reaction Si3H8* → SiH3SiH2* + SiH3* on Co/Si-terminated CoSi(100) precovered with 3.4 CH2CHCH2 per nm², 1.17 nm² cell by harmonic transition-state theory on rev-vdW-DF2 (remark: this method missed its lab check on clean surfaces' barriers; the layer rearranges into a higher form than its reference, and a lower one may exist; it may split as it lands; the barrier may be far too high, as the path may not begin at the reactant's lowest pose; a lower path, on which other bonds change too, may exist) → log10 of the rate constant of the forward reaction in s⁻¹ at 200 °C -12.9, log10 of the rate constant of the forward reaction in s⁻¹ at 300 °C -8.7, log10 of the rate constant of the forward reaction in s⁻¹ at 400 °C -5.7
VN/Al0.86B0.14N/VN stack in short circuit ((0001)-oriented wurtzite film, N-terminated (111) electrodes), 8 cation planes thick, ordered alloy with zigzag chains of the rarer cation, rock-salt VN strained to fit the film, single domain, planes counted from the interface that the polarization points away from by r2SCAN+rVV10 (remark: not checked against measurements; an electrode reconstructed; an interface reacted) → out-of-plane polar shift between the cation and anion sublattices at cation layer 7 0.56 Å, out-of-plane polar shift between the cation and anion sublattices at cation layer 8 0.58 Å
CHCHCHCHCH(ads) → CHCHCCHCH(ads) + H(ads) on the Rh(100) surface by harmonic transition-state theory on optB88-vdW//rev-vdW-DF2 (remark: the same calculation in rev-vdW-DF2 missed its lab check on barriers) → log10 of the rate constant of the forward reaction in s⁻¹ at 200 °C 12.1, log10 of the rate constant of the forward reaction in s⁻¹ at 300 °C 12.3, log10 of the rate constant of the forward reaction in s⁻¹ at 400 °C 12.5, log10 of the site-normalized backward rate constant in s⁻¹ at unit coverages, 300 °C 7.5
a-Al2O3 on a-InGaZnO4, Ga atom (bonded to 4 O at 1.80 to 1.94 Å; bonded to the added O; 5.4 Å into the amorphous InGaZnO4 from the interface) at interstitial O (charge 0; 5.3 Å into the amorphous InGaZnO4 from the interface) in a stack by HSE06 ΔSCF (remark: atoms' shifts narrowly missed their lab check; one small model of the interface; includes a wider rearrangement of the stack) → Ga 2p BE shift vs. the same atom without the defect 0.14 eV
a-InZnO (In:Zn = 5:1), In atom (bonded to 6 O; 3.67 Å from the defect) at an O vacancy (charge 0; the missing O was bonded to 1 In and 2 Zn; nearest metals Zn at 1.6 Å, Zn at 1.6 Å, In at 1.8 Å, In at 3.1 Å and In at 3.6 Å) by LAK on r2SCAN geometries (remark: such values missed their lab check, which had only other elements; a learned potential made the glass) → ¹¹⁵In nuclear quadrupole coupling constant (C_Q) -313 MHz
CH3O adsorbed on Ir(111) already carrying 7.8 CO adsorbates per square nanometre, 1.03 nm² cell by rev-vdW-DF2 (remark: the layer rearranges into a higher form than its reference, and a lower one may exist) → shortest O-Ir distance (adsorbate O, surface Ir) 2.16 Å, C–H bond length in the adsorbate 1.10 Å, C–O bond length in the adsorbate 1.44 Å
GeSe2 with an amorphous structure, reaction Se-Se + H2S → Se-SH + H-Se of one molecule with one Se-Se bond, at one 2.35 Å bond picked as typical, with the attacked Se bonded to 1 Se and 1 Ge, and the leaving Se to 1 Se and 1 Ge at an angle of 94° to the bond, at the transition state by r2SCAN+rVV10 (remark: a learned potential made the glass; the highest of 2 saddles; leaves out any barrier to the bond's final parting; a higher saddle may lie on the way) → ν_imag (rest of the glass frozen) 558 cm⁻¹, r(Se_attacked···Se_leaving) 2.35 Å, distance from the molecule-derived S to the attacked Se site 3.63 Å, interatomic distance between the reacting molecule's S and the migrating H 2.36 Å, distance between the leaving Se and the transferred H 1.54 Å
chlorinated monoclinic HfO2(-111), with 9.2 Cl per nm², ligand transfer Cl* + Hhfac → hfac* + HCl, which hands hfac to a top Hf atom (originally bonded to 4 O and 3 Cl), 1.31 nm² cell by ωB97M-V//r2SCAN+rVV10 (remark: not checked against measurements; a far lower form of the product probably exists; includes the strain of a crowded layer) → energy of reaction between the separated reactants and the separated products 0.31 eV, reaction energy from the separated reactants to the adsorbed products, before desorption 0.09 eV, E_des(product) 0.22 eV